DFT results

compound; space group; case; theory; remark; result
H-loss step CH3CH* → CH3C* + H* on the ScSi(010) slab (Sc/Si-terminated, bulk cell edges c < a < b); -; -; harmonic transition-state theory on optB88-vdW//rev-vdW-DF2; the same calculation in rev-vdW-DF2 missed its lab check on barriers; "log10 of the forward rate constant in s⁻¹ (200 °C) 4.9; log10 of the forward rate constant in s⁻¹ (300 °C) 6.3; log10 of the forward rate constant in s⁻¹ (400 °C) 7.2; log10 of the backward rate constant in s⁻¹ (300 °C, per site at unit coverages) 3.3"
(2×1) reconstruction of clean Si(001); -; band of the symmetric Si-H stretch of SiH2 bonded to two Si (one mode per cell) at the reacting site after the step SiH2(g) → SiH2* (at the two atoms of one dimer (bare Si and bare Si)), in-plane cell area of 2.4 nm²; r2SCAN+rVV10; the product may have lower forms; "mean length of the stretching bonds 1.483 Å; Cartesian force constant between the bond's two atoms (along the bond) 17.0 eV/Å²"
the gas-phase reaction NiCp(allyl) → Ni(allyl) + Cp; -; -; a collision-limit estimate on CCSD(T)//PBE0-D3(BJ); "not checked against measurements; a large T1 diagnostic"; "log10 of an upper bound on the high-pressure rate constant in s⁻¹ (200 °C) -28.6; log10 of an upper bound on the high-pressure rate constant in s⁻¹ (300 °C) -20.0; log10 of an upper bound on the high-pressure rate constant in s⁻¹ (400 °C) -14.0"
interstitial H near the interface of monoclinic HfO2(001) on amorphous SiO2; -; 1.5 Å into the amorphous SiO2 from interface 1, bonded to 1 O at charge +1, bonded to 1 Hf + 1 Si at charge -1; HSE06; "one site in one model; shallow levels aren't counted"; "stable charge with the Fermi level at the VBM of monoclinic HfO2 1 e; stable charge with the Fermi level at the CBM of monoclinic HfO2 -1 e"
clean Pt(111) surface; -; full inhibitor layer of 3-hexyne (bound by hexyne → C6H9* + ½ H2), in-plane cell area 1.67 nm², areal density of 3.0 molecules/nm²; rev-vdW-DF2//r2SCAN+rVV10; r2SCAN+rVV10 missed its lab check on layers' densities and losses; "mean reaction energy per molecule -1.93 eV; reaction energy of putting back the most weakly held molecule -0.96 eV"
the gas-phase reaction GeCl3(OPh) → GeCl3 + OPh; -; -; CCSD(T)//PBE0-D3(BJ); not checked against measurements; bond dissociation enthalpy at 298 K 293.1 kJ/mol
amorphous In-Ga oxide (In:Ga = 1:2); -; "O atom (bonded to 3 Ga; 3.21 Å from the defect) at interstitial H (charge +1; as a hydroxyl; nearest metals Ga at 2.4 Å, Ga at 2.4 Å, Ga at 2.7 Å, Ga at 2.8 Å and Ga at 3.0 Å)"; LAK on r2SCAN geometries; "such values missed their lab check; a learned potential made the glass; includes a lasting rearrangement of the glass"; quadrupole coupling C_Q of ¹⁷O 3.60 MHz
fluorinated α-phase Al2O3(0001) with 15.3 F per square nanometre; -; reaction Al(acac)2* + F* + Sn(acac)2(g) → Al(acac)3* + SnF(acac)(g) at a top Al atom (originally bonded to 3 O and 3 F), surface area of 1.37 nm² per cell; rev-vdW-DF2//r2SCAN+rVV10; "not checked against measurements; a state may be metastable"; reaction energy of the ligand's uptake 0.45 eV
bare Co(0001); -; "reaction Ru(tmm)(CO)3 → C7H5O3Ru* + H* (by C-H scission; Ru(tmm)(CO)3 = tricarbonyl(trimethylenemethane)ruthenium), 0.84 nm² cell"; rev-vdW-DF2//r2SCAN+rVV10; r2SCAN+rVV10 missed its lab check on barriers; transition-state energy (relative to the separated reactants) -2.19 eV
SiCl3OH adsorbed on Ru/Si-terminated CsCl-type RuSi(110); -; -; detailed balance with unit sticking on optB88-vdW//rev-vdW-DF2; the same calculation in rev-vdW-DF2 missed its lab check on binding energies; "log10 of the desorption rate constant in s⁻¹ (200 °C) 11.3; log10 of the desorption rate constant in s⁻¹ (300 °C) 12.2; log10 of the desorption rate constant in s⁻¹ (400 °C) 12.9"
gas-phase reaction Se(NiPr2)2 → Se(NHiPr)(NiPr2) + propene; -; -; PBE0-D3(BJ); not checked against measurements; "activation enthalpy at 298 K (one step) 257.6 kJ/mol; activation entropy at 298 K and 1 bar (one step) -10 J/(mol K)"
Rh_3/(2×1)-O/Mo(110) (θ_O = 0.5 ML, O at 3-fold hollow sites); -; minimum-energy geometry found, adsorbate–surface reaction allowed; PBEsol; "the same calculation in r2SCAN+rVV10 missed its lab check; it reacts with the surface, and a lower structure may well be missing"; "binding energy per atom against isolated adatoms (positive if bound) 0.65 eV; energy per atom relative to the bulk metal 0.42 eV; binding energy per atom against free atoms (positive if bound) 6.26 eV"
hexagonal lanthanum sesquioxide; P-3m1; point defect H_i, charge +1, Cs symmetry, local vibrational mode: the 2nd highest of 3, a bend or wag of H across its bond to O; r2SCAN; the structure may be metastable in r2SCAN; "harmonic wavenumber 1149 cm-1; harmonic wavenumber (D in place of the defect's H) 817 cm-1"
SiO2 (amorphous, surface OSiMe3: 2.1 nm⁻², surface OH: 2.1 nm⁻²); -; "band of the rock of CH3 bonded to Si (mixed with the bend of OH bonded to Si; antisymmetric Si-C stretch of CH3 bonded to Si; the highest in wavenumber of 3 such; 11 modes per cell), in-plane cell area of 1.5 nm²"; PBEsol; "such values missed their lab check in r2SCAN+rVV10; one small patch, and a learned potential made the glass"; harmonic wavenumber (intensity-weighted mean) 841 cm-1
F on O's site in amorphous InGaZnO4 of low density (5.53 g/cm³); -; at an O site originally bonded to Ga at 1.86 Å, Zn at 1.96 Å, In at 2.11 Å, Fermi level at the conduction band minimum, against ½F2 and ½O2; r2SCAN; "a learned potential made the glass; not checked against measurements; one site in one model"; formation energy (charge +1) -1.07 eV
hydroxylated m-ZrO2(-111) slab carrying 4.5 bridging OH per nm²; -; reaction O-H* + HfCp(NMe2)3 → O-Hf(NMe2)3* + CpH (HfCp(NMe2)3 = (cyclopentadienyl)tris(dimethylamido)hafnium), A = 1.33 nm² per cell; optB88-vdW//r2SCAN+rVV10; "r2SCAN+rVV10 missed its lab check on barriers; a lower, reacted state exists; includes a rearrangement of the surface; other bonds change too"; activation barrier (from the adsorbed state) 0.55 eV
gas-phase ionizing electron–SnOI2 collision yielding O + SnI2⁺ + 2e with the ion in a rearranged structure; -; -; PBE0-D3(BJ)//ωB97X-D3(BJ); not checked against measurements; thermochemical threshold energy at 0 K 11.05 eV
gas-phase dissociative electron attachment e⁻ + GaMe2 → GaMe + CH3⁻; -; -; CCSD(T)//ωB97X-D3(BJ); not checked against measurements; thermochemical threshold energy at 0 K 1.30 eV
gas-phase ligand-exchange pathway from Ni(tmeda)Cl2 + AlH(CH3)2 to NiH(tmeda)Cl + Al(CH3)2Cl; -; tmeda: tetramethylethylenediamine; collision-limit rate theory on PBE0-D3(BJ)//ωB97X-D3(BJ); "not checked against measurements; no saddle was found, and the real rate may be far lower; a ground state's spin is unsure"; "log10 of an upper bound on the rate constant in cm³ molecule⁻¹ s⁻¹ (100 °C, high-pressure limit) -9.6; log10 of an upper bound on the rate constant in cm³ molecule⁻¹ s⁻¹ (200 °C, high-pressure limit) -9.5; log10 of an upper bound on the rate constant in cm³ molecule⁻¹ s⁻¹ (300 °C, high-pressure limit) -9.5; log10 of an upper bound on the rate constant in cm³ molecule⁻¹ s⁻¹ (400 °C, high-pressure limit) -9.4"
the reaction CH3C(CH2)OH* → CH3C(CH)OH* + H* on Ru(0001); -; -; RPBE//rev-vdW-DF2; not checked against measurements; reaction energy (each species adsorbed separately) -0.36 eV
O vacancy near the Al2O3/4H-SiC(0001) interface; -; 0.8 Å into the amorphous Al2O3 from interface 1, the Si face, (0001), of 4H-SiC against Al2O3, total charge +1, reaction: H in the O vacancy → the vacancy + H on a nearby anion; r2SCAN; "one path at one site in one model; not checked against measurements"; forward barrier 2.59 eV
gaseous PFCl2; -; name: dichlorofluorophosphine; r2SCAN-D4//ωB97X-D3(BJ); this method's mean absolute error is over its lab check's limit; vertical ionization energy 10.54 eV
dissociative electron attachment to gas-phase TiCl3(OSiH3) yielding Cl⁻ and TiCl2(OSiH3); -; -; ωB97M-V//ωB97X-D3(BJ); "not checked against measurements; unsure, as CCSD(T) disagrees"; thermochemical threshold energy at 0 K 0.18 eV
Ca–Ag pair (neutral atoms, isolated); -; state: lowest found, energy reference: free atoms; scalar-relativistic CCSD(T); not checked against measurements; "interaction energy (0.3 Å apart) 6514.0 eV; interaction energy (0.35 Å apart) 4386.0 eV; interaction energy (0.4 Å apart) 3069.6 eV; interaction energy (0.45 Å apart) 2220.3 eV; interaction energy (0.5 Å apart) 1647.2 eV; interaction energy (0.6 Å apart) 959.5 eV"